Calculated properties

Task: estimate the r²SCAN result for cubic perovskite KO3Ta.
Answer: incompressibility 211 GPa
In the lab, it shows a bulk modulus of 230 GPa.

Q: What does r2SCAN+rVV10 give for Hf(CN2)2 in P21/c?
A: The incompressibility is 116 GPa.

Q: What does r²SCAN give for Ge2O5Sn6Ti2 in P21, no. 4?
A: The incompressibility is 54 GPa.

Task: estimate the r2SCAN+rVV10 result for O2W in P63/mmc, no. 194.
Answer: incompressibility 120 GPa

Q: What does r²SCAN give for Ag3AlIn2O6 in C2/m, no. 12?
A: The incompressibility is 140 GPa.

Task: estimate the r2SCAN+D4 result for HfSiTe in P4/nmm, no. 129.
Answer: incompressibility 49 GPa

Q: What does r²SCAN give for Cu6Ga6Zr in Immm, no. 71?
A: The incompressibility is 131 GPa.

Q: What does r²SCAN give for L10 FeNi?
A: The incompressibility is 196 GPa.

Task: estimate the r2SCAN+rVV10 result for CsFO2Te in Cm, no. 8.
Answer: incompressibility 27 GPa

Q: What does r²SCAN give for Mn5O18Ti4 in P-1, no. 2?
A: The incompressibility is 178 GPa.

Q: What does r²SCAN give for LiCu2Mn6Te9 in Imm2?
A: The incompressibility is 41 GPa.

Q: What does r2SCAN+rVV10 give for ZnGa4P4S in R3m?
A: The incompressibility is 87 GPa.

Q: What does r2SCAN+rVV10 give for ordered Cs0.5K0.5I in P4/mmm, no. 123?
A: The incompressibility is 15 GPa.

Task: estimate the r2SCAN+rVV10 result for AsGa2Ge2InLi2 in P3m1, no. 156.
Answer: incompressibility 59 GPa

Q: What does r2SCAN+rVV10 give for Bi5K11O12 in Cm, no. 8?
A: The incompressibility is 32 GPa.

Task: estimate the r2SCAN+U result for CrO8Ti2V2 in P1, no. 1.
Answer: incompressibility 190 GPa

Q: What does r²SCAN give for As9CaCo5FeNa2Ti3W3 in P31m, no. 157?
A: The incompressibility is 102 GPa.

Q: What does r2SCAN+U give for FeSn2SbO8 in P2?
A: The incompressibility is 201 GPa.

Task: estimate the r²SCAN result for AsBiCs2O6Sr2 in P21, no. 4.
Answer: incompressibility 32 GPa

Q: What does r²SCAN give for TlBaLaSc2Se2S4 in P-1?
A: The incompressibility is 54 GPa.

Q: What does r2SCAN+U give for FeO3Rh in R-3, no. 148?
A: The incompressibility is 225 GPa.

Task: estimate the r²SCAN result for MgMnS2 in P-4m2, no. 115.
Answer: incompressibility 60 GPa

Task: estimate the r²SCAN result for ordered Ba0.5Ca0.5Mg2Bi2 in P-3m1, no. 164.
Answer: incompressibility 37 GPa

Task: estimate the r2SCAN+U result for Cs2Li3O4V in Ibam, no. 72.
Answer: incompressibility 49 GPa